a-SiO2 surface, OH coverage 4.1 nm⁻², etch step (*O)3SiF + HF(g) + H2O(g) → (*O)2SiF2 + *OH + H2O(g) (HF breaking the Si-O back bond, with H2O as the proton's relay), initial first coordination shell of one Si: F at 1.59 Å and O at 1.60, 1.62, 1.63 Å, in-plane cell area 1.45 nm² / ωB97M-V//r²SCAN+rVV10 with a CCSD(T) cluster correction (remark: not checked against measurements; a better way to the gas may need less; one patch of a glass that a learned potential made; one site of one small amorphous model; the reference surface relaxed to a lower form; the surface is metastable, as it has a lower form) / desorption energy of the volatile product 0.57 eV
H-covered Si(001)-2×1, with one P atom just under the site, reaction BH3(g) + H* → BH2* + H2(g) (exchange with a surface group; the two bonds swap partners) at a surface Si atom, 2.36 nm² cell / HSE06-D3(BJ)//r²SCAN+rVV10 (remark: not checked against measurements; a state may be no true minimum) / desorption energy of the gas-phase product 0.05 eV
Mo(110) with 0.9 F/nm² on the terrace, etch step *MoF3 + *F → MoF4(g) (the Mo is an adatom, and takes F from the terrace), in-plane supercell area: 1.12 nm2 / RPBE//r²SCAN+rVV10 (remark: not checked against measurements; a structure isn't fully relaxed; the open-shell product is less sure) / energy to desorb the gaseous product from its lowest-energy adsorbed form found 2.74 eV
aminated monoclinic HfO2(001), with 3.8 bridging NH2 and 3.8 bridging OH per nm², etch step *Hf + *NH2 + HI(g) → *Hf-I + NH3(g) (HI turning NH2 into NH3), 1.06 nm² cell / HSE06-D3(BJ)//r²SCAN+rVV10 (remark: not checked against measurements; a better way to the gas may need less; the surface is metastable, as it has a lower form) / desorption energy of the volatile product 1.18 eV
hydroxylated α-Al2O3(0001) with 15.3 bridging OH/nm², reaction O-H* + Mo(NtBu)2(NMe2)2 → O-Mo(NtBu)2(NMe2)* + HNMe2 (first ligand exchange), 1.37 nm² simulation cell / rev-vdW-DF2//r²SCAN+rVV10 (remark: not checked against measurements; includes a rearrangement after desorption; other bonds change too) / desorption energy of the gas-phase product -0.76 eV
amorphous RuO2 film on Ru(0001) bearing 3.8 OH/nm² (model of the native oxide on Ru), reaction O-H* + TiCl4 → O-TiCl3* + HCl, 1.57 nm² periodic slab model / RPBE//r²SCAN+rVV10 (remark: not checked against measurements; its electronic state is in doubt; one patch of a glass that a learned potential made; other bonds change too) / E_des of the gaseous product -0.12 eV
InP(100)-(2×2), ending in P dimers with one H each, etch step *In + *PH2 + HF(g) → *In-F + PH3(g) (HF turning PH2 into PH3; once the site has reacted with 1 HF), in-plane supercell area: 1.39 nm2 / RPBE//r²SCAN+rVV10 (remark: not checked against measurements; a better way to the gas may need less; the product is barely a minimum) / desorption energy of the volatile product 1.21 eV
Cl-covered Si(001)-2×1, reaction P(SiH3)3(g) + Cl* → P(SiH3)2* + SiH3Cl(g) (exchange with a surface group; the two bonds swap partners) at a surface Ge atom next to Ge, 2.36 nm² cell / r²SCAN+rVV10 (remark: not checked against measurements; includes a rearrangement after desorption) / desorption energy of the gas-phase product -0.34 eV
stepped Si(001)-(2×1) (rebonded SB steps, otherwise clean), reaction Cl* + H* → HCl(g) (recombinative desorption) at the two atoms of the upper terrace's last dimer (Si-Cl and Si-H), 4.73 nm² simulation cell / rev-vdW-DF2//r²SCAN+rVV10 (remark: not checked against measurements; a structure isn't fully relaxed; its electronic state is in doubt; other bonds change too; the steps were kept buckled, though a level form with spins is lower in some methods) / desorption energy of the gas-phase product 0.07 eV
amorphous Si3N4 terminated with 4.3 F atoms and 4.3 NH groups per nm², etch step (*N)2SiF2 + HF(g) + H2O(g) → (*N)SiF3 + *NH + H2O(g) (HF breaking the Si-N back bond, with H2O as the proton's relay; once the site has reacted with 1 HF), 1.16 nm² slab cell, reaction at the Si with starting bonds of 1.58 and 1.58 Å to F and 1.72 and 1.74 Å to N, of which the 1.72 Å one is cleaved / RPBE//r²SCAN+rVV10 (remark: not checked against measurements; a better way to the gas may need less; its edge-sharing tetrahedra may be unusually reactive; one patch of a glass that a learned potential made; one site of one small amorphous model; the surface is metastable, as it has a lower form) / desorption energy E_des of the volatile product 0.16 eV
GaAs(110), with one OH on each top Ga and one H on each top As, etch step *Ga + *AsH2 + HF(g) → *Ga-F + AsH3(g) (HF turning AsH2 into AsH3; once the site has reacted with 1 HF), in-plane supercell area: 1.35 nm2 / RPBE//r²SCAN+rVV10 (remark: not checked against measurements; a surface atom is also pulled from its site; includes a rearrangement after desorption; the surface is metastable, as it has a lower form) / desorption energy of the volatile product -1.08 eV
otherwise clean Si(001)-2×1 with one As atom in the nearest like top site not bonded to the site, reaction H* + H* → H2(g) (recombinative desorption) at neighbouring atoms of two dimers in one row (Si-H and Si-H), 2.36 nm² simulation cell / r²SCAN+rVV10 (remark: not checked against measurements; a bare dimer is flat rather than buckled in some state; includes a rearrangement after desorption) / desorption energy of the gas-phase product -0.11 eV
Ru(0001) with 4.0 F/nm² on the terrace, etch step *RuO + *F → RuOF(g) (the Ru is an adatom, and takes F from the terrace), in-plane supercell area: 1.01 nm2 / rev-vdW-DF2//r²SCAN+rVV10 (remark: not checked against measurements; a structure isn't fully relaxed; its electronic state is in doubt; the open-shell product is less sure) / desorption energy of the volatile product 4.53 eV / energy to desorb the gaseous product from its lowest-energy adsorbed form found 5.11 eV
Nb(110) with 0.8 F/nm² on the terrace, etch step *Nb + *F → NbF(g) (the Nb is an adatom, and takes F from the terrace), in-plane supercell area: 1.23 nm2 / rev-vdW-DF2//r²SCAN+rVV10 (remark: not checked against measurements; the open-shell product is less sure) / energy to desorb the gaseous product from its lowest-energy adsorbed form found 5.33 eV
hydroxylated m-ZrO2(-111), OH_br density = 4.5 nm⁻² (br = bridging), reaction O-Zr(C5H5)(NMe2)2* + H2O → O-Zr(C5H5)(NMe2)(OH)* + HNMe2 (co-reactant's ligand exchange; following O-H* + ZrCp(NMe2)3 → O-Zr(C5H5)(NMe2)2* + HNMe2; the grafted Zr is bonded to two O of the surface), 1.33 nm² simulation cell / r²SCAN+rVV10 (remark: not checked against measurements; includes a rearrangement after desorption) / desorption energy of the gas-phase product -0.77 eV